Computed values

Compound	Space group	System	Method	Remark	Result
PbSe	R3m	-	r²SCAN	-	lowest optical phonon at the zone centre (negative if imaginary) 18.90 cm⁻¹
ScInS2	P63/mmc	-	PBEsol	doubtful: the gap is so narrow that the bands may be inverted	electron effective mass 0.38 m_e
SrMgAg2Zn2	P-3m1	-	r²SCAN	-	density of states within about 0.2 eV of the Fermi level 0.402 states/eV per atom
Al5NAs3Sb	Cm	-	r²SCAN	-	formation energy -0.54 eV/atom
In4NPSb2	I-4	-	HSE06	-	formation energy -0.07 eV/atom
Sn2TiS2Se4	P-3m1	+1.5% biaxial strain in the (0001) plane	rVV10	doubtful: the gap is so narrow that the bands may be crossed or inverted	calculated smallest direct gap 0.157 eV
Be2CdZnSe2S2	C2	-	PBEsol	-	static dielectric constant 9.3
CaHfPt2Sn	I-4m2	on the lattice of CaTiPt2Sn	r²SCAN	-	lowest optical phonon at the zone centre (negative if imaginary) 86.94 cm⁻¹